Calculated properties

1. Hf1 Ni2 Si2 in I4/mmm: PBE lattice constant a 3.755 Å, lattice constant c 9.694 Å, density 8.552 g/cm³, mean distance to the nearest neighbour 2.393 Å, shortest distance between two atoms 2.267 Å
2. WVO4 in Cmmm, (100) surface, 6.6 Å film: PBE surface energy 0.73 J/m²
3. MnFe in Pm-3m, (110) surface, 5.8 Å film: LDA (remark: doubtful) net magnetic moment 1.05 μB per atom
4. Mg8 S4 Se3 Te1 in P3m1, neutral Sᵢ, 48-atom supercell, elemental reference states: r2SCAN formation energy 0.94 eV
5. CoSbS in P213, N substituting for S, 1 in 8: rSCAN (remark: doubtful: it includes the strain energy of another functional's geometry) substitution energy 3.37 eV
6. ullmannite (nickel antimonide sulfide), neutral Va_S, 24-atom supercell, elemental reference states: MACE-MPA-0 (machine-learned potential) formation energy 2.04 eV
7. I2 O6 S1 in C2/c: PBE+D3(BJ) calculated band gap 1.85 eV
8. Al3 In1 O6 in Pc: MACE-MPA-0+D3(BJ) (machine-learned potential) bulk modulus 219 GPa